Crystal	Symmetry	experiment	Functional	Result
LaOsC2	Amm2	-	GGA-PBE	mass density 9.45 g/cm^3; E_hull (compound itself excluded from the hull) 135 meV/atom; crystal binding energy relative to isolated atoms 7.15 eV per atom; DOS at EF 0.40 per eV per atom
Lu3Ni2	R-3	-	r2SCAN meta-GGA	mass density 10.42 g/cm^3; E_hull (compound itself excluded from the hull) 14 meV/atom; crystal binding energy relative to isolated atoms 4.82 eV per atom; DOS at EF 0.95 per eV per atom
SiH2IF	Cmc2_1, #36	-	r2SCAN+D4	mass density 2.70 g/cm^3; E_hull (compound itself excluded from the hull) 43 meV/atom
VGaCl3	Cmcm, #63	-	r2SCAN+U+rVV10	mass density 3.05 g/cm^3; E_hull (compound itself excluded from the hull) 115 meV/atom
Mn4RbAs3	P4/mmm, #123	-	r2SCAN+rVV10	mass density 4.96 g/cm^3; E_hull (compound itself excluded from the hull) -52 meV/atom; crystal binding energy relative to isolated atoms 3.54 eV per atom
NiPaP	P6_3/mmc, #194	-	r2SCAN meta-GGA	mass density 10.61 g/cm^3; crystal binding energy relative to isolated atoms 5.97 eV per atom; DOS at EF 0.35 per eV per atom
stannite Cu2ZnSiS4	I-42m	Cu2ZnSiS4 (α, orthorhombic): density 3.964 g/cm³ (X-ray density)	r2SCAN meta-GGA	mass density 4.05 g/cm^3; E_hull (compound itself excluded from the hull) -13 meV/atom; crystal binding energy relative to isolated atoms 3.89 eV per atom
Li11P2S9Cl3	P1	-	r2SCAN+rVV10	mass density 1.88 g/cm^3; E_hull (compound itself excluded from the hull) 34 meV/atom; crystal binding energy relative to isolated atoms 3.61 eV per atom
Th5Gd2Ba3As10	R-3m, #166	-	r2SCAN+rVV10	mass density 7.49 g/cm^3; E_hull (compound itself excluded from the hull) 6 meV/atom; crystal binding energy relative to isolated atoms 5.51 eV per atom; DOS at EF 0.22 per eV per atom
MoCrO4	I4_1md, #109	-	r2SCAN meta-GGA	mass density 5.56 g/cm^3; crystal binding energy relative to isolated atoms 5.64 eV per atom
MgSe	I-43m	MgSe (phase not stated): cohesive energy 662 kJ/mol (heats of formation); MgSe (rock salt, Fm-3m): density 4.21 g/cm³	r2SCAN+rVV10	mass density 2.62 g/cm^3; E_hull (compound itself excluded from the hull) 175 meV/atom; crystal binding energy relative to isolated atoms 3.56 eV per atom
Ba3Fe3O6(BO3)2	R-3m	-	r2SCAN+U	mass density 5.00 g/cm^3; E_hull (compound itself excluded from the hull) 155 meV/atom; DOS at EF 0.13 per eV per atom
Cs2Mn2V2O9	R-3m	-	r2SCAN+U	mass density 3.95 g/cm^3; E_hull (compound itself excluded from the hull) 72 meV/atom
TcBr3 (technetium(III) bromide)	R-3, #148	-	r2SCAN+rVV10	mass density 5.28 g/cm^3; E_hull (compound itself excluded from the hull) 26 meV/atom; crystal binding energy relative to isolated atoms 3.28 eV per atom
ZnRhEr	Pnma, #62	-	r2SCAN meta-GGA	mass density 10.24 g/cm^3; E_hull (compound itself excluded from the hull) -16 meV/atom; DOS at EF 0.42 per eV per atom
NiNa5S4	P2_1/m, #11	-	r2SCAN meta-GGA	mass density 2.30 g/cm^3; E_hull (compound itself excluded from the hull) 66 meV/atom; crystal binding energy relative to isolated atoms 3.19 eV per atom